We ran DFT (PBEsol) on strontium gallium tantalate (C2/m, monoclinic) and found that its average Ga-site bond length (6 nearest neighbors) is 1.982 angstrom.
We ran HSE06 hybrid DFT on GaSc2Y3N6 (C2/m, monoclinic) and found that its average Ga-site bond length (6 nearest neighbors) is 2.278 angstrom.
We ran r2SCAN meta-GGA on Ta2GaTiC4 (P2/m, monoclinic) and found that its average Ga-site bond length (6 nearest neighbors) is 2.218 angstrom.
When Ga6AsP2Sb3 (C2/m, monoclinic) is calculated with r2SCAN meta-GGA, the average Ga-site bond length (6 nearest neighbors) is 2.751 angstrom.
We ran r2SCAN meta-GGA on Sc5GaN6 (P2/m) and found that its average Ga-site bond length (6 nearest neighbors) is 2.209 angstrom.
We ran r2SCAN meta-GGA on AlGa2ScN4 (P2/m, monoclinic) and found that its average Ga-site bond length (6 nearest neighbors) is 2.128 angstrom.
When CrGa2N3 (C2/m, monoclinic) is calculated with DFT (PBEsol), the average Ga-site bond length (6 nearest neighbors) is 2.096 angstrom.
When Ga2Sc3N5 (C2/m) is calculated with HSE06 hybrid DFT, the average Ga-site bond length (6 nearest neighbors) is 2.169 angstrom.
We ran r2SCAN meta-GGA on Sc2InGaN4 (P2/m) and found that its average Ga-site bond length (6 nearest neighbors) is 2.216 angstrom.
We ran r2SCAN meta-GGA on GaBi2O4F (C2/m, monoclinic) and found that its average Ga-site bond length (6 nearest neighbors) is 2.070 angstrom.